Crystal & Symmetry & Theory & Formation energy [eV/atom] \\
\hline
SnCu₂Mg & Fm-3m & HSE & -0.10 \\